Computed values

compound; case; functional; remark; transition level above valence band of In0.5Ga0.5As (+1/0) [eV]; transition level below conduction band of In0.5Ga0.5As (+1/0) [eV]; transition level above valence band of amorphous Al2O3 (+1/0) [eV]; transition level below conduction band of amorphous Al2O3 (+1/0) [eV]
interstitial H near the interface of Al2O3 on As-terminated In0.5Ga0.5As(001); In0.5Ga0.5As side, 1.6 Å from interface 2, where Al2O3 meets the lower As-terminated (001) surface of In0.5Ga0.5As, binds to 1 As in charge state +1 and to 1 As in charge state -1; HSE06 hybrid DFT; "one site in one model; one charge is only metastable; this method missed its lab check"; 0.63; -0.11; 4.21; 1.23